Simulation summary

Within PBE+D4, ordered Cd0.2Hg0.2Zn0.6Te (Cm, monoclinic) (+1% uniaxial deformation along [001]) is found to have a volume per atom of 31.1 Å3/atom.